Simulation summary

With binary-encounter-Bethe (BEB) theory on G0W0 levels//ωB97X-D3(BJ), we obtain for gaseous AlMe2(CH2Ph) (name: (benzyl)dimethylaluminium) (remark: this method missed its lab check) a σ_max (total electron-impact ionization) of 27.1 Å².
With binary-encounter-Bethe (BEB) theory on Hartree-Fock orbitals with an ωB97M-V threshold, we obtain for gaseous Si(SiCl3)Cl2 (name: dichloro(trichlorosilyl)silicon) (remark: this method missed its lab check) a σ_max (total electron-impact ionization) of 19.9 Å².
With binary-encounter-Bethe (BEB) theory on G0W0 levels//ωB97X-D3(BJ), we obtain for gaseous Al(OAc)2 (name: bis(acetato)aluminium) (remark: this method missed its lab check) a σ_max (total electron-impact ionization) of 18.0 Å².
With binary-encounter-Bethe (BEB) theory on Hartree-Fock orbitals with an ωB97M-V threshold, we obtain for gaseous Mg(O2CH) (name: (formato)magnesium) (remark: this method missed its lab check) a σ_max (total electron-impact ionization) of 7.06 Å².
Calculations on gaseous GeCl2(PH3) (name: dichloro(phosphine)germanium) with binary-encounter-Bethe (BEB) theory on G0W0 levels//ωB97X-D3(BJ) (remark: this method missed its lab check) yield a σ_max (total electron-impact ionization) of 16.2 Å².
With binary-encounter-Bethe (BEB) theory on Hartree-Fock orbitals with an ωB97M-V threshold, we obtain for gaseous Ti(OMe)4(NHMe2) (name: (dimethylamine)tetramethoxotitanium) (remark: not checked against measurements) a σ_max (total electron-impact ionization) of 28.6 Å² and an energy of the electron-impact ionisation cross-section maximum of 84 eV.
Calculations on gaseous Nb(NH2)4 (name: tetraamidoniobium) with binary-encounter-Bethe (BEB) theory on G0W0 levels//ωB97X-D3(BJ) (remark: not checked against measurements) yield a σ_max (total electron-impact ionization) of 18.2 Å² and an energy of the electron-impact ionisation cross-section maximum of 72 eV.
With binary-encounter-Bethe (BEB) theory on G0W0 levels//ωB97X-D3(BJ), we obtain for gaseous CHFI2 (name: fluorodiiodomethane) (remark: this method missed its lab check) a σ_max (total electron-impact ionization) of 13.7 Å².
With binary-encounter-Bethe (BEB) theory on G0W0 levels//ωB97X-D3(BJ), we obtain for gaseous MoH(CO) (name: carbonylhydridomolybdenum) (remark: not checked against measurements) a σ_max (total electron-impact ionization) of 9.86 Å² and an energy of the electron-impact ionisation cross-section maximum of 70 eV.
With binary-encounter-Bethe (BEB) theory on G0W0 levels//ωB97X-D3(BJ), we obtain for gaseous Al2Me6 (name: trimethylaluminium dimer) (remark: this method missed its lab check) a σ_max (total electron-impact ionization) of 26.0 Å².
Calculations on gaseous In(vinyl)2 (name: divinylindium) with binary-encounter-Bethe (BEB) theory on G0W0 levels//ωB97X-D3(BJ) (remark: this method missed its lab check) yield a σ_max (total electron-impact ionization) of 15.6 Å².
Calculations on gaseous GaCl2(NEt2) (name: dichloro(diethylamido)gallium) with binary-encounter-Bethe (BEB) theory on G0W0 levels//ωB97X-D3(BJ) (remark: this method missed its lab check) yield a σ_max (total electron-impact ionization) of 23.1 Å².
With binary-encounter-Bethe (BEB) theory on G0W0 levels//ωB97X-D3(BJ), we obtain for gaseous SrBr (name: strontium monobromide) (remark: this method missed its lab check) a σ_max (total electron-impact ionization) of 10.6 Å².
Calculations on gaseous SeCl3 (name: selenium trichloride) with binary-encounter-Bethe (BEB) theory on Hartree-Fock orbitals with an ωB97M-V threshold (remark: this method missed its lab check) yield a σ_max (total electron-impact ionization) of 12.8 Å².
With binary-encounter-Bethe (BEB) theory on Hartree-Fock orbitals with an ωB97M-V threshold, we obtain for gaseous Zn(GeH3)Cl (name: chloro(germyl)zinc) (remark: this method missed its lab check) a σ_max (total electron-impact ionization) of 10.4 Å².
Calculations on gaseous Ni(CO)(PMe3) (name: carbonyl(trimethylphosphine)nickel) with binary-encounter-Bethe (BEB) theory on G0W0 levels//ωB97X-D3(BJ) (remark: not checked against measurements) yield a σ_max (total electron-impact ionization) of 22.3 Å² and an energy of the electron-impact ionisation cross-section maximum of 80 eV.